Simulation summary

1. In-Zn-O in the amorphous phase (In:Zn at. ratio 1:1), In atom (bonded to 6 O at 2.07 to 2.39 Å), undefected host, quenched structure no. 4: DFT-r2SCAN (remark: such values missed their lab check, which had only other elements; a learned potential made the glass) indium-115 quadrupolar coupling C_Q -258 MHz, η (EFG) 0.74
2. amorphous In-Ga-Zn oxide (In:Ga:Zn = 4:1:1), In atom (bonded to 6 O at 2.05 to 2.63 Å), defect-free, quenched sample 2: r2SCAN with semicore states (remark: such values missed their lab check, which had only other elements; a learned potential made the glass) indium-115 quadrupolar coupling C_Q 389 MHz